DFT results

Compound	Symmetry	Case	Theory	Result
Cd2ZnSe3	I-4m2	-	PET-OMAD-S (machine-learned potential)	formation energy from the elements -0.59 eV atom⁻¹
Fe2AsCl	-	sheet	DFT-PBEsol	a-axis length 3.394 angstrom; mean nearest-neighbor separation 2.404 angstrom; thickness excluding van der Waals radii 3.416 angstrom; minimum first-shell coordination distance d_min of Fe 2.400 angstrom; longest Fe–X distance (X = first-shell neighbor) 2.412 angstrom
CdMnTi2O6	R-3	R-3 atomic arrangement with 100% mixed pairs	RPBE	formation energy from the elements -2.32 eV atom⁻¹
La3Ti2N3O4	I-4m2	[110] axis strained uniaxially by +2%	LAK	hole eff. mass (directional harmonic avg.) 0.621 m_e